First-principles data

orthorhombic Tm3B5O12 (space group Pmna), (100) face; DFT-r2SCAN; surface energy: 1.5 J/m²
monoclinic EuP5O14 (space group P2_1/c); DFT-r2SCAN (remark: the magnetic order is undecided); magnetic moment: 0.3 μB per atom
Heusler Co2FeGe (space group Fm-3m), dilute Cu dopant; DFT-r2SCAN; heat of solution of Cu: 0.21 eV; heat of solution of Cu at saturation: 0.21 eV; change of volume by one atom of Cu: -3.8 Å³; excess of the heat at saturation over that from the element: 0.00 eV
YMoN2 (space group Pnma), neutral N vacancy, N-rich; DFT-r2SCAN; formation energy: 2.2 eV